Calculated properties

PET-OMat-S (machine-learned potential) gives ZrNbSi4 [F222] a lowest zone-centre optic mode frequency (negative when imaginary) of 169.5 1/cm.